First-principles data

1. orthorhombic BaCdS2(0 0 1) slab [Pnma], 6.9 Å thick layer: PBEsol ionization energy 6.0 eV
2. Ti3Ru [P4/mmm]: r²SCAN density of states within about 0.4 eV of the Fermi level 1.105 states/eV per atom
3. tetragonal PtTa5W4(1 1 0) slab [P4/mmm], 6.9 Å thick layer: r²SCAN work function 4.8 eV
4. cubic CoH6KRb2 [Fm-3m], neutral native H interstitial, 40-atom simulation cell, with respect to the elemental phases: r²SCAN defect formation energy 1.6 eV